Q: What does r2SCAN-D4/SMD//B3LYP-D4 with no outer waters give for the aqueous equilibrium [Cr(H2O)6]³⁺ + C2H4O7P2⁴⁻ ⇌ [Cr(C2H4O7P2)(H2O)4]⁻ + 2 H2O (ligand, in any protonation state: 1-hydroxyethane-1,1-diphosphonate) (remark: the same calculation in ωB97M-V/SMD missed its lab check; the method's mean absolute error on like measurements is 8.8 log units)?
A: The log10 K_assoc at T = 25 °C is 54.1.

Q: What does PBE0-D3(BJ)/SMD//B3LYP-D4 with no outer waters give for [Fe(H₂O)₆]^3+ + H₂NSO₃^- <=> [Fe(H₂NSO₃)(H₂O)₅]^2+ + H₂O (aqueous) (ligand, in any protonation state: sulfamate) (remark: the same calculation in ωB97M-V/SMD missed its lab check; the method's mean absolute error on like measurements is 8.8 log units)?
A: The log10 K_assoc at T = 25 °C is 6.5.

Q: What does ωB97M-V/SMD//B3LYP-D4 with 12 explicit outer waters give for ligand exchange in water (C₂H₈N₂ + [Ga(C₂H₈N₂)(H₂O)₄]³⁺ ⇌ [Ga(C₂H₈N₂)₂(H₂O)₂]³⁺ + 2 H₂O) (ligand, in any protonation state: ethylenediamine) (remark: this method missed its lab check; the method's mean absolute error on like measurements is 1.8 log units; a structure keeps a stray imaginary mode)?
A: The log10 K_assoc at T = 25 °C is 9.8 and the standard Gibbs energy of reaction (Δ_rG°) at 25 °C is -55.9 kJ/mol.

Q: What does LC-ωPBE-D3(BJ)/SMD//B3LYP-D4 with no outer waters give for the ligand-exchange equilibrium [Cr(H₂O)₆]³⁺ + SO₄²⁻ ⇄ [Cr(SO₄)(H₂O)₅]⁺ + H₂O in aqueous medium (ligand, in any protonation state: sulfate) (remark: the same calculation in ωB97M-V/SMD missed its lab check; the method's mean absolute error on like measurements is 8.8 log units)?
A: The log10 K_assoc at T = 25 °C is 18.9.